According to binary-encounter-Bethe (BEB) theory on G0W0 levels//ωB97X-D3(BJ), gaseous AsH2Cl (name: chloroarsine) (remark: this method missed its lab check) has a peak electron-impact total ionization cross section (TICS) of 8.41 Å².

At the r2SCAN with half a core hole level, an O atom (neighbours Ga at 1.93 Å (which has 4 O), Ga at 1.93 Å (4 O), Zn at 1.99 Å (4 O), Zn at 2.20 Å (4 O); 2.36 Å from the defect) at an O vacancy (charge +2; the missing O was bonded to 1 In, 2 Ga and 1 Zn; nearest metals In at 2.2 Å, Ga at 2.3 Å, Ga at 2.3 Å, Zn at 2.4 Å and Ga at 3.2 Å) in amorphous In-Ga-Zn-O (In:Ga:Zn = 1:2:1) (remark: such values missed their lab check; a learned potential made the glass; includes a lasting rearrangement of the glass) shows an E$_{onset}$(with defect) − E$_{onset}$(without defect) for the same atom's O K-edge absorption of 0.26 eV and an E$_{centroid}$(with defect) − E$_{centroid}$(without defect) for the same atom's O K-edge absorption of -0.43 eV.

According to optB88-vdW//rev-vdW-DF2, CHCCHCO_ads on rhodium (100) (remark: the same calculation in rev-vdW-DF2 missed its lab check) has an adsorbate binding energy (negative = attractive) of -4.32 eV and a formation energy (gas-phase references: CH$_{4}$, H$_{2}$O, H$_{2}$) of 4.11 eV.

At the r2SCAN + one-dimensional multiphonon theory with HSE06 coupling level, an iron dopant on a boron site in c-BN (N↑ − N↓ equivalent to 4 μB at q = +1 and 5 μB at q = 0, higher-lying local minimum at q = +1) (remark: a lower electronic state was found; from an extrapolated curve; such values missed their lab check badly, and real capture can be far faster) shows a hole trapping cross-section at room temperature, direct multiphonon mechanism, trap charge 0 before capture of 1.4e-14 cm².

At the optB88-vdW//rev-vdW-DF2 level, NH$_{3}$(ads) → NH$_{2}$(ads) + H(ads) on Ru(0001) with 1.3 nm⁻² of preadsorbed 1,5-cyclooctadiene (1.59 nm² cell, cod: 1,5-cyclooctadiene) (remark: the same calculation in rev-vdW-DF2 missed its lab check on clean surfaces' barriers; the clean surface's cell may differ in width) shows a ΔE$_{a}$,app (covered − clean), with gas-phase reference states of 0.25 eV.

At the HISS level, N on O's site with added H near the interface of amorphous Al2O3 on amorphous InGaZnO4 (2.7 Å into the amorphous Al2O3 from interface 1) (remark: one site in one model; includes a wider rearrangement of the stack; an unsure charge correction; its depth differs with its charge; the passivant doesn't stay bonded at the defect; not checked against measurements) shows an energy gain on capture of a free H atom (positive if bound) without change of the charge state +4 of 2.94 eV.

According to HSE06, a cobalt dopant on an aluminum site in w-AlN (charge -1, spin 3/2, about C3v symmetry, nucleus: Co with 4 N at 2.02 to 2.03 Å, part of the defect and with the most spin) (remark: not checked against measurements) has a cobalt-59 electric quadrupole coupling constant eQV_zz/h of -6.22 MHz and a nuclear quadrupole coupling asymmetry η of 0.00.

At the G0W0@ωB97X-D3(BJ)//ωB97X-D3(BJ) level, gaseous SbCl3(NH3) (name: amminetrichloroantimony) (remark: not checked against measurements) shows a binding energy of occupied level 2, counted from the highest, with levels of like energy grouped of 11.0 eV, a binding energy of occupied level 3, counted from the highest, with levels of like energy grouped of 11.5 eV, a binding energy of occupied level 4, counted from the highest, with levels of like energy grouped of 11.6 eV, a binding energy of occupied level 5, counted from the highest, with levels of like energy grouped of 11.9 eV, a binding energy of occupied level 6, counted from the highest, with levels of like energy grouped of 12.9 eV and a binding energy of occupied level 7, counted from the highest, with levels of like energy grouped of 13.6 eV.